Calculated properties

Compound  Space group  System  Method  Remark  Result
isolated slab with 8 metal-atom layers built from bulk P42/nmc HfO2 in the (112) orientation  -  indexing cell 3.6 × 3.6 × 5.2 Å, biaxial strain: +1.5%, adsorbates: none  r²SCAN+rVV10  not checked against measurements; it may have no barrier to the lower form; only metastable  effective CN in cation plane 1, counted from the surface of higher vacuum energy 4.7; effective CN in cation plane 2, counted from the surface of higher vacuum energy 5.9; effective CN in cation plane 3, counted from the surface of higher vacuum energy 7.1; effective CN in cation plane 4, counted from the surface of higher vacuum energy 6.7; effective CN in cation plane 5, counted from the surface of higher vacuum energy 5.9; effective CN in cation plane 6, counted from the surface of higher vacuum energy 6.5
clean C54-TiSi2(001)  -  reaction MoO2Br2 → MoO2* + Br* + Br* (in which further bonds part too), cell footprint 1.57 nm²  RPBE//r²SCAN+rVV10  r2SCAN+rVV10 missed its lab check on barriers; a lower path may exist; includes a rearrangement of the surface; its electronic state is in doubt; other bonds change too; the slab has a lower form  reaction barrier from the adsorbed state 0.12 eV
wurtzite aluminum nitride  P6_3mc, #186  Pt_Al defect, charge -3, atom: N with 3 Al at 1.79 to 1.80 Å, 2.5 Å from the defect  r²SCAN ΔSCF  such values missed their lab check  N 1s BE shift vs. pristine crystal -2.80 eV; initial-state contribution to the N 1s core-level shift relative to the perfect crystal -2.49 eV; final-state contribution to the N 1s core-level shift relative to the perfect crystal -0.31 eV
a-InGaZnO (In:Ga:Zn = 2:2:1)  -  Ga atom (bonded to 5 O at 1.84 to 2.08 Å), defect-free, melt-quenched sample 4  r2SCAN  such values missed their lab check; a learned potential made the glass  C_Q(⁷¹Ga) -12.8 MHz; quadrupolar asymmetry 0.61
tetragonal (P4mm) BaTiO3(001) sandwiched between short-circuited Pt(001) electrodes  -  17 cation planes thick, ending in TiO2, at -2% biaxial strain, fcc Pt strained to fit the film, abrupt single-domain model, planes counted from the interface that the polarization points away from  r²SCAN+rVV10  not checked against measurements  plane-resolved DOS at E = EF in cation plane no. 7 2.8e-05 per eV per cation; plane-resolved DOS at E = EF in cation plane no. 8 1.6e-06 per eV per cation; plane-resolved DOS at E = EF in cation plane no. 9 0.00019 per eV per cation; plane-resolved DOS at E = EF in cation plane no. 10 2.1e-05 per eV per cation; plane-resolved DOS at E = EF in cation plane no. 11 0.0032 per eV per cation; plane-resolved DOS at E = EF in cation plane no. 12 0.00024 per eV per cation
gas-phase ligand exchange Cu(dmap)2 + AlH3 → CuH(dmap) + AlH2(dmap)  -  dmap: 1-dimethylamino-2-propoxide  ωB97X-D3(BJ)  -  interatomic distance R(Cu-H) of the newly created bond in the first product 1.52 angstrom; Mayer bond order between the newly bonded Cu and H atoms in the first product 0.94; Hirshfeld charge of Cu in the first product 0.47 e; newly formed Al–O bond distance in product 2 1.75 angstrom; second-product Mayer bond order for the newly created Al–O bond 1.46; Hirshfeld charge on Al in the second product 0.37 e
bare (111)-oriented copper surface  -  surface Cu atom (bonded to 9 Cu, and to S of the adsorbate; 0.1 Å above the adsorbate-free surface's top heavy atom; one of 3 alike) beside reacted COS (split into CO (on Cu) and S (on Cu)), 1.14 nm⁻² coverage  RPBE ΔSCF on r²SCAN+rVV10 geometries  its lab check passed, but had no case like this; other products may be lower  binding energy Eb of the copper 2p3/2 level with respect to the Fermi energy after calibration to one experimental line 932.74 eV; Cu 2p3/2 chemical shift referenced to the substrate's own Cu 2p3/2 line -0.07 eV
β-gallium oxide  -  N_O-V_O complex, charge 0, spin 1/2, on the O site with 3 Ga at a mean 1.91 Å and the O site with 4 Ga at a mean 2.01 Å, about Cs symmetry, nucleus: O with 3 Ga at 1.83 to 1.94 Å, 4.3 Å from the atom with the most spin  HSE06  this charge is never the stable one  Np↑ − Np↓ in the atom's PAW sphere 0.002 electrons
the gas-phase reaction Cu(dmap)2 → Cu(dmap) + dmap  -  dmap: 1-dimethylamino-2-propoxo  PBE0-D3(BJ)  -  d(Cu-O) to the leaving ligand in the reactant 1.863 angstrom; d(Cu-N) to the leaving ligand in the reactant 2.061 angstrom; summed Wiberg-Mayer bond order to the departing ligand 0.64; atoms-in-molecules (AIM) charge on the leaving ligand in the reactant -0.55 e; vertical electronic dissociation energy (unrelaxed fragments) 418 kJ mol⁻¹
TiPdGe  P-62m, #189  after r2SCAN structural relaxation  r²SCAN+SOC + Boltzmann transport with a constant relaxation time  the same calculation in r2SCAN missed its lab check on Hall coefficients for a constant mean free path; the mean Hall coefficient's sign depends on the scattering that is assumed  ordinary low-field Hall coefficient RH for B ∥ a at 295 K (negative for electrons) 23.3 ×10⁻¹⁰ m³/C; low-field ordinary Hall coefficient RH at 295 K for B ∥ c 21.9 ×10⁻¹⁰ m³/C; orientation-averaged normal Hall coefficient at 295 K (low field, negative for n-type conduction) 22.9 ×10⁻¹⁰ m³/C
diplatinum silicide (Pt2Si)  I4/mmm, #139  paired Pt and Si vacancies  RPBE + transition-state theory with r²SCAN vibrations  the same calculation in r2SCAN missed its lab check on diffusion in compounds; a lower path may exist  log10 Dd ∥ c (defect diffusivity in cm²/s, T = 300 °C) -12.9
gaseous Mo(NtBu)Cl⁺  -  triplet, cation of: (tert-butylimido)chloromolybdenum  ωB97X-D3(BJ)  -  Mo–N interatomic distance 1.656 angstrom; Mo–Cl interatomic distance 2.217 angstrom; Cl-Mo-N bond angle 108 deg
aqueous cleavage of the Sb-O bond of Sb(OH)2-OSb(OH)2 (a cluster model of the native oxide of a III-V compound of Sb) by HF with H3O⁺  -  3 extra explicit H2O, [preassociated etchant] = 1 M, associative mechanism  LC-ωPBE-D3(BJ)/SMD//B3LYP-D4  this method missed its lab check; no saddle was found, so a constrained structure stands in for it  Gibbs energy of activation for TS1 measured from the separated reactants (Sb-F formation and H transfer, 25 °C) 19.7 kJ mol⁻¹; ΔG‡ for Sb-O bond cleavage via TS3 measured from the separated reactants at 25 °C -4.0 kJ mol⁻¹
short-circuited Pt(111)/Hf0.5Zr0.5O2(111)/Pt(111) capacitor with the film in the ferroelectric Pca2_1 phase  -  6 cation planes thick, ordered alloy, fcc Pt strained to fit the film, abrupt single-domain model, polarization counted from cubic fluorite, polarized from bottom to top, with one O vacancy just under cation plane 2 from the bottom (by its place in the cubic fluorite), on a site that is threefold in the bulk, one per 45 Å², neutral cell  LDA on r²SCAN+rVV10 geometries  not checked against measurements; an electrode reconstructed; the defect is spread over several sites  uncorrected energy cost of creating a vacancy, taking O2 at 0 K as the reference state 3.93 eV
[MoF2(OH)3(H2O)]⁻ anion in water  -  distorted octahedral, triplet  ωB97M-V/SMD//B3LYP-D4 with no outer waters  -  WBI_min(Mo–F) 0.46; highest Wiberg bond index (WBI) between Mo and F 0.47; lowest Wiberg index between molybdenum and a hydroxo ligand 0.71; highest Wiberg bond index (WBI) between Mo and a hydroxide ligand 0.82; Wiberg index of the molybdenum–water bond 0.21
gas-phase reaction e + Zn(CF3)2 → CF3⁺ + Zn(CF3) + 2e  -  -  r²SCAN-D4//ωB97X-D3(BJ)  not checked against measurements  thermochemical reaction threshold ΔE(0 K) 11.93 eV
PdAl2  Fm-3m, #225  grain-boundary-free, perfectly rough surfaces (p = 0), orientationally averaged  PBEsol + a Boltzmann size-effect model  not checked against measurements; its bulk resistivity comes from a calculation that missed its lab check  electrical resistivity at T = 295 K for a square cross-section interconnect line with 5 nm width 21.2 μΩ cm; electrical resistivity at T = 295 K for a square cross-section interconnect line with 10 nm width 13.5 μΩ cm; electrical resistivity at T = 295 K for a square cross-section interconnect line with 20 nm width 9.63 μΩ cm; electrical resistivity at T = 295 K for a square cross-section interconnect line with 50 nm width 7.35 μΩ cm
reaction Sc(CH3C(O)CHC(CH2)O)(acac)2* → Sc(acac)2* + CH3C(O)CHC(CH2)O* on Al/Sc-terminated Al3Sc(111)  -  acac: acetylacetonate  r²SCAN+rVV10//rev-vdW-DF2  this method puts whole depositions too far uphill  reaction energy E_rxn, non-interacting separate adsorbates 0.14 eV
gas-phase ion-pair formation e⁻ + tBuCOOH → (CH3)2CC(O)OH⁺ (rearranged) + CH3⁻ + e⁻  -  parent molecule: pivalic acid  ωB97M-V//ωB97X-D3(BJ)  not checked against measurements  thermochemical reaction threshold ΔE(0 K) 10.33 eV
MgO  Fm-3m  Ni on Mg's site, in the growth that favours it most, with chemical potentials relative to the elements of -1.44 eV for Ni and -4.85 eV for Mg  r²SCAN with HSE06 band edges  not checked against measurements  formation energy (charge +2, Fermi level at VBM) -2.53 eV; formation energy (charge +1, Fermi level at VBM) -1.42 eV; formation energy (charge 0, Fermi level at VBM) 0.08 eV; formation energy (charge -1, Fermi level at VBM) 5.72 eV
pristine TiN(100)  -  reaction [C2H6N]* + Ru(EtCp)(dmpd) → dmpd* + [C2H6N]Ru(EtCp) (Ru(EtCp)(dmpd) = (2,4-dimethylpentadienyl)(ethylcyclopentadienyl)ruthenium) at a full inhibitor layer of bis(dimethylamino)dimethylsilane (bound by SiMe2(NMe2)2 → SiC4H12N* + C2H6N*; 1.1 per nm²), A = 1.78 nm², P = 10 Pa  transition-state theory on rev-vdW-DF2//r²SCAN+rVV10  not checked against measurements; a higher saddle may lie on the way; a structure isn't fully relaxed; an upper limit; assumes that the by-product leaves freely; from a constrained structure, not a true saddle; its electronic state is in doubt; the final products' energy is unknown; the true top may be higher; with estimated vibrations  base-10 logarithm of the per-site net rate in s⁻¹ at 150 °C, assuming no competing reactions -41.6; base-10 logarithm of the per-site net rate in s⁻¹ at 250 °C, assuming no competing reactions -33.9; base-10 logarithm of the per-site net rate in s⁻¹ at 350 °C, assuming no competing reactions -28.7
gaseous Ir(N2)⁻  -  anion of: (dinitrogen)iridium  ωB97M-V//ωB97X-D3(BJ)  a ground state's spin is unsure  multiplicity of the electronic ground state 1
B2 YAu  Pm-3m  r2SCAN structure  r²SCAN+SOC  -  Fermi velocity averaged over the Fermi surface 7.33 ×10⁵ m/s
I/NiSi(010) (coverage 3.5 atoms nm⁻², clean starting surface, Pnma cell with b shortest)  -  simulation cell with a 1.13 nm² cross-section parallel to the surface  r²SCAN+rVV10  a rebuilt layer, which a real surface needn't reach; the starting surface has a lower form  avg. Bader partial charge prior to modification, surface Ni binding 1 added I -0.41 e; mean atoms-in-molecules (AIM) Bader charge after the modification for surface Ni having 1 added I in its coordination shell -0.33 e; mean interatomic distance, prior to modification, along the Ni–Si back bonds that stay intact, for surface Ni binding 1 added I 2.285 angstrom; mean bond distance from surface Ni carrying 1 added I to its back-bonded Si neighbors, intact bonds, after modification 2.293 angstrom